Computed values

DFT (r2SCAN) gives Na3AuI2 [I4/mmm] a D_calc of 4.567 g cm⁻³, a ⟨d_NN⟩ of 3.089 angstrom, an a-axis lattice constant of 4.466 angstrom, a c of 18.95 angstrom and a mean Na-site bond distance (CN = 6) of 3.159 angstrom. DFT (r2SCAN) gives Zr₃ScAg₄ [I4mm] a D_calc of 7.798 g cm⁻³, a ⟨d_NN⟩ of 2.905 angstrom, an a-axis lattice constant of 4.908 angstrom, a c of 13.26 angstrom and a mean Ag-site bond distance (CN = 14) of 3.126 angstrom. DFT (r2SCAN) gives Fe2AlGaGe2 [P4mm] a D_calc of 6.933 g cm⁻³, a ⟨d_NN⟩ of 2.442 angstrom, an average distance from Al to its 10 nearest neighbors of 2.645 angstrom and an average distance from Ga to its 10 nearest neighbors of 2.658 angstrom. DFT (r2SCAN) gives KZrSbO5 [C2/c] a D_calc of 4.353 g cm⁻³, a ⟨d_NN⟩ of 2.005 angstrom, an a-axis lattice constant of 7.331 angstrom, a b lattice parameter of 9.758 angstrom, a c of 7.765 angstrom and a ∠(a, c) of the conventional cell of 114.2 °. DFT (r2SCAN) predicts that In2Au2Ag [P-3m1] has a D_calc of 11.45 g cm⁻³, a ⟨d_NN⟩ of 2.781 angstrom, an a-axis lattice constant of 4.667 angstrom, a c of 5.623 angstrom and a mean Ag-site bond distance (CN = 6) of 2.887 angstrom. DFT-PBEsol predicts that Ca₂ZnPtN [P4/mmm] has a D_calc of 6.676 g cm⁻³, a ⟨d_NN⟩ of 2.337 angstrom, an a-axis lattice constant of 4.821 angstrom, a c of 3.796 angstrom and a mean Zn-site bond distance (CN = 2) of 1.898 angstrom. hybrid DFT (HSE06) predicts that K₃NaMoWO₈ [P3m1] (+1% uniaxial strain along [11-20]) has a D_calc of 3.663 g cm⁻³ and a mean ε_trans of -0.219 %. DFT (r2SCAN) predicts that Na₂ZnSnSTe₃ [Cm] has a D_calc of 4.082 g cm⁻³, a ⟨d_NN⟩ of 2.588 angstrom, an a-axis lattice constant of 8.381 angstrom, a b lattice parameter of 8.731 angstrom, a c of 8.265 angstrom and a ∠(a, c) of the conventional cell of 119.8 °.